chalcopyrite BeGeAs2, (2 1 3) surface plane by r2SCAN (remark: may be polar) → surface energy 1.1 J/m2